formula & symmetry & system & method & formation energy [eV/atom] & experiment \\
\hline
BiLi3O6Zn2 & #70 & - & r2SCAN+rVV10 & -1.69 & - \\
In2N2Zr3 & #164 & - & DFT-r2SCAN & -1.23 & - \\
As4Ba4O3Zn5 & #53 & - & DFT-r2SCAN & -1.42 & - \\
As8Ni8VZr7 & #6 & NSP calculation & DFT-r2SCAN & -0.88 & - \\
CdMnO2 & #166 & - & r2SCAN+U & -1.63 & - \\
Au5Be10Rh7 & #166 & - & DFT-r2SCAN & -0.45 & - \\
dizirconium silicide (Zr2Si) & #140 & - & r2SCAN+rVV10 & -0.84 & formation enthalpy -210 kJ/mol (298 K) \\
Al16Co9GaInRu9 & #47 & - & DFT-r2SCAN & -0.57 & - \\
Ba2BiORb & #123 & - & r2SCAN+rVV10 & -1.65 & - \\
As4Ga4TeZn & #82 & - & DFT-r2SCAN & -0.42 & - \\
Ga23Ge2As23 & P3m1 & - & DFT-r2SCAN & -0.41 & - \\
BNZr3 & #63 & - & DFT-r2SCAN & -1.07 & - \\
cubic antiperovskite Ca3OSi & - & - & r2SCAN+rVV10 & -1.67 & - \\
Be3N4Te & #121 & - & DFT-r2SCAN & -0.49 & - \\
Al5CsTe12Zn4 & #1 & - & r2SCAN+rVV10 & -0.64 & - \\
Ga4Ge3O12 & Pnma & - & DFT-HSE06 & -1.72 & - \\
Al3CuTaW & #186 & - & DFT-r2SCAN & -0.28 & - \\
TiNbCoNiSi2 & Pmc21 & - & DFT-r2SCAN & -0.78 & - \\
BaCuSi & #198 & - & DFT-r2SCAN & -0.35 & - \\
LiMg2Cu3 & P63/mmc & - & DFT-r2SCAN & -0.10 & - \\
Cu2GaHf3 & #227 & - & DFT-r2SCAN & -0.27 & - \\
MoS4Te2Ti2 & #166 & - & r2SCAN+rVV10 & -1.11 & - \\
calcium telluride (CaTe) & #194 & - & r2SCAN+rVV10 & -1.88 & CaTe (B1, Fm-3m): formation enthalpy -263.6 kJ/mol, or -1.366 eV/atom (298.15 K) \\
O7Sn2Ta2 & #15 & - & DFT-r2SCAN & -2.47 & - \\